Calculated properties

crystal & space group & system & functional & remark & substitutional energy [eV] \\
\hline
Mg8SiGe3 & No. 221 & phosphorus substitutional on germanium (P_Ge), site fraction 1/6 & PET-OMat-S+D3(BJ) (machine-learned potential) & - & -0.49 \\
h-TiAl2 & - & ruthenium substitutional on titanium (Ru_Ti), site fraction 1/12 & DFT-PBEsol & - & 0.48 \\
SrSb2 & P21/m & Zr substituting for Sr, 1 in 8 & MACE-MPA-0 (machine-learned potential) & - & 1.37 \\
NbMo3Se6Te2 & P1 & P substituting for Se (site 1 of 6), 1 in 12 & DFT (LDA) & doubtful: it includes the strain energy of another functional's geometry & 1.05 \\
Nb3CN2 & No. 187 & phosphorus substitutional on nitrogen (P_N) (site 2 of 3), site fraction 1/16 & DFT-r2SCAN & - & 2.76 \\
HfZr2Se2Te4 & No. 1 & arsenic substitutional on tellurium (As_Te) (site 1 of 4), site fraction 1/16 & r²SCAN+D3(BJ) & - & 0.79 \\
MgB4 & No. 62 & nitrogen substitutional on boron (N_B) (4-fold site), site fraction 1/32 & r²SCAN+SOC & - & 1.23 \\
CaIrO3 & No. 63 & chlorine substitutional on oxygen (Cl_O) (4-fold site), site fraction 1/18 & SevenNet-l3i5 (machine-learned potential) & - & 2.35 \\
AgCNS & No. 58 & germanium substitutional on nitrogen (Ge_N), site fraction 1/8 & DFT-PBEsol & - & 3.05 \\
InAu2Sb & No. 6 & cadmium substitutional on indium (Cd_In), site fraction 1/8 & DFT-HSE06 & doubtful: it includes the strain energy of another functional's geometry & 0.16 \\
hexagonal Ga2S3 & No. 169 & arsenic substitutional on gallium (As_Ga) (site 1 of 2), site fraction 1/12 & PBEsol+D3(BJ) & doubtful: it includes the strain energy of another functional's geometry & 2.23 \\
LiMoS2 & No. 2 & selenium substitutional on sulfur (Se_S) (site 3 of 4), site fraction 1/24 & DFT-PBEsol & - & 0.57 \\